First-principles data

ordered Mg0.5Zn0.5Zr2 (P4/mmm), Ti(Zr) (next to 4 Mg and 8 Zr), 1 in 16 by MACE-MPA-0 (machine-learned potential) (remark: doubtful: it relaxed to a cell whose proportions differ from the given one's by over 8%) -> energy of substitution 0.27 eV
intermetallic Ni13Au3 (Amm2), Pt(Au) (next to 2 Au and 10 Ni), 1 in 6 by TM (remark: doubtful: it includes the strain energy of another functional's geometry) -> energy of substitution -0.65 eV